DFT results

Pt2PdTeSe5 (space group Cm) / PET-OMat-S (machine-learned potential) (remark: doubtful: it includes the strain energy of another functional's geometry) / excess enthalpy over a mechanical mixture of P-31m Pt<sub>2</sub>PdTe<sub>6</sub> and P-31m Pt<sub>2</sub>PdSe<sub>6</sub>: 5.625 meV per atom